Relaxed structures from a DFT study of Ge on Al's site in GaAlAs2 (P-4m2)

They can include metastable forms and reference structures, such as a clean host or a free molecule. Learned potentials proposed many of the starting structures, and made any amorphous part.

A periodic cell (Al11As24Ga12Ge, charge -1), relaxed in r2SCAN with forces of up to 0.16 eV/Å left:
48
Lattice="-4.0142 -8.0284 -5.6691 4.0142 -8.0284 5.6691 -8.0284 4.0142 5.6691" pbc="T T T"
Al -5.974 -6.035 -2.855
Al -1.99 -10.086 -2.8
As -1.993 -12.085 -1.417
As -6.007 -8.019 -1.411
As -5.991 -4.04 -1.438
As -2.036 -8.196 -1.347
As -2.025 -3.833 -1.337
Ga 0.01 -12.065 0.017
Ga -3.996 -12.042 0.015
Ga -4.021 -8.074 0.043
Ga -0.015 -8.073 0.014
Ga -12.036 -4.009 0.006
Ga -8.002 -4.031 -0.027
Ga -4.02 -3.967 0.031
Ga -0.011 -3.949 0.033
As -7.913 -2.007 1.309
As 0.035 -14.064 1.413
As -8.024 -6.025 1.427
As -3.994 -6.017 1.412
As 0.035 -6.012 1.379
As -4.02 -10.057 1.479
As 0.009 -10.062 1.451
As -3.995 -1.989 1.476
As 0.032 -1.973 1.473
Al -6.004 -6.023 2.825
Al -1.961 -5.997 2.799
Al -6.015 -1.994 2.844
Al -6.032 -10.053 2.865
Al -1.993 -10.033 2.867
Al 1.998 -9.992 2.856
Ge -9.929 -2.002 2.94
Al -1.975 -2.003 2.868
As -6.022 -8.024 4.239
As -1.973 -7.987 4.222
As 2.021 -7.999 4.245
As -6.032 -4.02 4.241
As -6.024 -12.069 4.251
As -1.99 -4.021 4.251
As -6.043 0.016 4.256
Ga -3.987 -8.02 5.626
Ga 0.02 -8.037 5.677
Ga -4.012 -4.026 5.662
Ga -4.013 0.004 5.662
As -4.029 -6.034 7.087
As 0.011 -6.028 7.1
As -4 -2.011 7.077
Al -2.013 -6.025 8.492
Al -6.003 -2.009 8.502
